Simulation summary

Calculations on the band of the symmetric Hf-O stretch of OH bonded to two Hf (one mode per cell) at the reacting site after the step O-H* + MoOCl4 → O-MoOCl3* + HCl on hydroxylated (-111)-oriented monoclinic HfO2 surface with 2.3 × 10¹⁴ terminal and 2.3 × 10¹⁴ bridging OH per cm² (1.3 nm² per periodic cell) with r²SCAN+rVV10 (remark: such values missed their lab check in r2SCAN+rVV10; other bonds also changed, which the equation doesn't show; the product may have lower forms; less sure, as it couples to atoms that were held) yield a wave number (harmonic) of 499 cm^-1 and a harmonic freq. (deuterated, H → D) of 484 cm^-1.